Calculated properties

With a collision-limit estimate on ωB97M(2)//PBE0-D3(BJ), we obtain for the gas-phase reaction BiI2 → BiI + I (remark: not checked against measurements; spin-orbit coupling is treated only roughly) a log10 of the upper-bound first-order rate constant (s⁻¹) in the high-pressure limit at 200 °C of -2.3, a log10 of the upper-bound first-order rate constant (s⁻¹) in the high-pressure limit at 300 °C of 0.7 and a log10 of the upper-bound first-order rate constant (s⁻¹) in the high-pressure limit at 400 °C of 2.9.

With a collision-limit estimate on PBE0-D3(BJ), we obtain for the gas-phase reaction InCl2(OPh) → InCl2 + OPh (remark: not checked against measurements) a log10 of the upper-bound first-order rate constant (s⁻¹) in the high-pressure limit at 200 °C of -3.6, a log10 of the upper-bound first-order rate constant (s⁻¹) in the high-pressure limit at 300 °C of 0.4 and a log10 of the upper-bound first-order rate constant (s⁻¹) in the high-pressure limit at 400 °C of 3.2.

Calculations on the gas-phase reaction CoCl2(OH2) → CoCl2 + H2O with a collision-limit estimate on ωB97M-V//PBE0-D3(BJ) (remark: not checked against measurements) yield a log10 of the upper-bound first-order rate constant (s⁻¹) in the high-pressure limit at 200 °C of 8.5, a log10 of the upper-bound first-order rate constant (s⁻¹) in the high-pressure limit at 300 °C of 9.8 and a log10 of the upper-bound first-order rate constant (s⁻¹) in the high-pressure limit at 400 °C of 10.6.

Calculations on the gas-phase reaction W(vtms)(CO)5 → W(CO)5 + SiMe3(vinyl) (vtms: vinyltrimethylsilane) with a collision-limit estimate on PBE0-D3(BJ) (remark: not checked against measurements) yield a log10 of the upper-bound first-order rate constant (s⁻¹) in the high-pressure limit at 200 °C of 3.5, a log10 of the upper-bound first-order rate constant (s⁻¹) in the high-pressure limit at 300 °C of 6.4 and a log10 of the upper-bound first-order rate constant (s⁻¹) in the high-pressure limit at 400 °C of 8.3.

With a collision-limit estimate on r2SCAN-D4//PBE0-D3(BJ), we obtain for the gas-phase reaction GeH2Et2 → GeH2Et + Et (remark: not checked against measurements) a log10 of the upper-bound first-order rate constant (s⁻¹) in the high-pressure limit at 200 °C of -11.2, a log10 of the upper-bound first-order rate constant (s⁻¹) in the high-pressure limit at 300 °C of -5.7 and a log10 of the upper-bound first-order rate constant (s⁻¹) in the high-pressure limit at 400 °C of -1.8.

Calculations on the gas-phase reaction V(NtBu)Me3 → V(NtBu)Me2 + Me with a collision-limit estimate on PBE0-D3(BJ) (remark: not checked against measurements) yield a log10 of the upper-bound first-order rate constant (s⁻¹) in the high-pressure limit at 200 °C of -7.3, a log10 of the upper-bound first-order rate constant (s⁻¹) in the high-pressure limit at 300 °C of -2.8 and a log10 of the upper-bound first-order rate constant (s⁻¹) in the high-pressure limit at 400 °C of 0.3.

With a collision-limit estimate on ωB97M(2)//PBE0-D3(BJ), we obtain for the gas-phase reaction RhCp(C2H4)(CO) → RhCp(C2H4) + CO (remark: not checked against measurements) a log10 of the upper-bound first-order rate constant (s⁻¹) in the high-pressure limit at 200 °C of -5.8, a log10 of the upper-bound first-order rate constant (s⁻¹) in the high-pressure limit at 300 °C of -1.6 and a log10 of the upper-bound first-order rate constant (s⁻¹) in the high-pressure limit at 400 °C of 1.2.

Calculations on the gas-phase reaction [Lu(NH2)3]2 → 2 Lu(NH2)3 with a collision-limit estimate on ωB97M-V//PBE0-D3(BJ) (remark: not checked against measurements) yield a log10 of the upper-bound first-order rate constant (s⁻¹) in the high-pressure limit at 200 °C of -11.2, a log10 of the upper-bound first-order rate constant (s⁻¹) in the high-pressure limit at 300 °C of -5.7 and a log10 of the upper-bound first-order rate constant (s⁻¹) in the high-pressure limit at 400 °C of -1.8.

With a collision-limit estimate on r2SCAN-D4//PBE0-D3(BJ), we obtain for the gas-phase reaction HfCp2(OiPr)2 → HfCp2(OiPr) + OiPr (remark: not checked against measurements) a log10 of the upper-bound first-order rate constant (s⁻¹) in the high-pressure limit at 200 °C of -24.3, a log10 of the upper-bound first-order rate constant (s⁻¹) in the high-pressure limit at 300 °C of -16.5 and a log10 of the upper-bound first-order rate constant (s⁻¹) in the high-pressure limit at 400 °C of -11.0.

With a collision-limit estimate on ωB97M(2)//PBE0-D3(BJ), we obtain for the gas-phase reaction ReH(CO)5 → ReH(CO)4 + CO (remark: not checked against measurements) a log10 of the upper-bound first-order rate constant (s⁻¹) in the high-pressure limit at 200 °C of -3.7, a log10 of the upper-bound first-order rate constant (s⁻¹) in the high-pressure limit at 300 °C of 0.2 and a log10 of the upper-bound first-order rate constant (s⁻¹) in the high-pressure limit at 400 °C of 3.0.

With a collision-limit estimate on ωB97M(2)//PBE0-D3(BJ), we obtain for the gas-phase reaction WF5Cl → WF4Cl + F (remark: not checked against measurements) a log10 of the upper-bound first-order rate constant (s⁻¹) in the high-pressure limit at 200 °C of -31.6, a log10 of the upper-bound first-order rate constant (s⁻¹) in the high-pressure limit at 300 °C of -23.0 and a log10 of the upper-bound first-order rate constant (s⁻¹) in the high-pressure limit at 400 °C of -16.9.

With a collision-limit estimate on ωB97M-V//PBE0-D3(BJ), we obtain for the gas-phase reaction AlH2I → AlH2 + I (remark: not checked against measurements) a log10 of the upper-bound first-order rate constant (s⁻¹) in the high-pressure limit at 200 °C of -22.3, a log10 of the upper-bound first-order rate constant (s⁻¹) in the high-pressure limit at 300 °C of -15.6 and a log10 of the upper-bound first-order rate constant (s⁻¹) in the high-pressure limit at 400 °C of -10.9.

With a collision-limit estimate on CCSD(T)//PBE0-D3(BJ), we obtain for the gas-phase reaction Li(OtBu) → Li + OtBu (remark: not checked against measurements) a log10 of the upper-bound first-order rate constant (s⁻¹) in the high-pressure limit at 200 °C of -26.3, a log10 of the upper-bound first-order rate constant (s⁻¹) in the high-pressure limit at 300 °C of -18.7 and a log10 of the upper-bound first-order rate constant (s⁻¹) in the high-pressure limit at 400 °C of -13.5.

Calculations on the gas-phase reaction SnF4(AsH3) → SnF4 + AsH3 with a collision-limit estimate on CCSD(T)//PBE0-D3(BJ) (remark: not checked against measurements) yield a log10 of the upper-bound first-order rate constant (s⁻¹) in the high-pressure limit at 200 °C of 12.7.

With a collision-limit estimate on ωB97M(2)//PBE0-D3(BJ), we obtain for the gas-phase reaction BMe2(OiPr) → BMe(OiPr) + Me (remark: not checked against measurements) a log10 of the upper-bound first-order rate constant (s⁻¹) in the high-pressure limit at 200 °C of -28.9, a log10 of the upper-bound first-order rate constant (s⁻¹) in the high-pressure limit at 300 °C of -20.6 and a log10 of the upper-bound first-order rate constant (s⁻¹) in the high-pressure limit at 400 °C of -14.8.

With a collision-limit estimate on ωB97M(2)//PBE0-D3(BJ), we obtain for the gas-phase reaction InMe2(OH) → InMe(OH) + Me (remark: not checked against measurements) a log10 of the upper-bound first-order rate constant (s⁻¹) in the high-pressure limit at 200 °C of -11.0, a log10 of the upper-bound first-order rate constant (s⁻¹) in the high-pressure limit at 300 °C of -5.9 and a log10 of the upper-bound first-order rate constant (s⁻¹) in the high-pressure limit at 400 °C of -2.3.

Calculations on the gas-phase reaction WO(OiPr)4 → WO(OiPr)3 + OiPr with a collision-limit estimate on ωB97M(2)//PBE0-D3(BJ) (remark: not checked against measurements) yield a log10 of the upper-bound first-order rate constant (s⁻¹) in the high-pressure limit at 200 °C of -21.3, a log10 of the upper-bound first-order rate constant (s⁻¹) in the high-pressure limit at 300 °C of -13.9 and a log10 of the upper-bound first-order rate constant (s⁻¹) in the high-pressure limit at 400 °C of -8.7.

Calculations on the gas-phase reaction GeCl2(PMe3) → GeCl2 + PMe3 with a collision-limit estimate on CCSD(T)//PBE0-D3(BJ) (remark: not checked against measurements) yield a log10 of the upper-bound first-order rate constant (s⁻¹) in the high-pressure limit at 200 °C of 6.7, a log10 of the upper-bound first-order rate constant (s⁻¹) in the high-pressure limit at 300 °C of 8.7 and a log10 of the upper-bound first-order rate constant (s⁻¹) in the high-pressure limit at 400 °C of 10.1.

Calculations on the gas-phase reaction SeCl(NH2) → SeCl + NH2 with a collision-limit estimate on r2SCAN-D4//PBE0-D3(BJ) (remark: not checked against measurements) yield a log10 of the upper-bound first-order rate constant (s⁻¹) in the high-pressure limit at 200 °C of -9.9, a log10 of the upper-bound first-order rate constant (s⁻¹) in the high-pressure limit at 300 °C of -5.2 and a log10 of the upper-bound first-order rate constant (s⁻¹) in the high-pressure limit at 400 °C of -1.8.

With a collision-limit estimate on ωB97M(2)//PBE0-D3(BJ), we obtain for the gas-phase reaction Co(CO)2(NO)(thf) → Co(CO)(NO)(thf) + CO (thf: tetrahydrofuran) (remark: not checked against measurements; the functionals disagree widely) a log10 of the upper-bound first-order rate constant (s⁻¹) in the high-pressure limit at 200 °C of -0.5, a log10 of the upper-bound first-order rate constant (s⁻¹) in the high-pressure limit at 300 °C of 2.7 and a log10 of the upper-bound first-order rate constant (s⁻¹) in the high-pressure limit at 400 °C of 5.0.

Calculations on the gas-phase reaction GaMeF2 → GaF2 + Me with a collision-limit estimate on ωB97M(2)//PBE0-D3(BJ) (remark: not checked against measurements) yield a log10 of the upper-bound first-order rate constant (s⁻¹) in the high-pressure limit at 200 °C of -18.4, a log10 of the upper-bound first-order rate constant (s⁻¹) in the high-pressure limit at 300 °C of -12.1 and a log10 of the upper-bound first-order rate constant (s⁻¹) in the high-pressure limit at 400 °C of -7.6.

Calculations on the gas-phase reaction GeCl2(OH2) → GeCl2 + H2O with a collision-limit estimate on ωB97M(2)//PBE0-D3(BJ) (remark: not checked against measurements) yield a log10 of the upper-bound first-order rate constant (s⁻¹) in the high-pressure limit at 200 °C of 11.1, a log10 of the upper-bound first-order rate constant (s⁻¹) in the high-pressure limit at 300 °C of 12.1 and a log10 of the upper-bound first-order rate constant (s⁻¹) in the high-pressure limit at 400 °C of 12.7.

With a collision-limit estimate on CCSD(T)//PBE0-D3(BJ), we obtain for the gas-phase reaction MoCp(allyl)(CO)2 → MoCp(CO)2 + allyl (remark: not checked against measurements; a ground state's spin is unsure; the program warned about an electronic state) a log10 of the upper-bound first-order rate constant (s⁻¹) in the high-pressure limit at 200 °C of -18.5, a log10 of the upper-bound first-order rate constant (s⁻¹) in the high-pressure limit at 300 °C of -11.7 and a log10 of the upper-bound first-order rate constant (s⁻¹) in the high-pressure limit at 400 °C of -6.9.

Calculations on the gas-phase reaction HfF4(C2H4) → HfF4 + C2H4 with a collision-limit estimate on ωB97M-V//PBE0-D3(BJ) (remark: not checked against measurements) yield a log10 of the upper-bound first-order rate constant (s⁻¹) in the high-pressure limit at 200 °C of 12.6.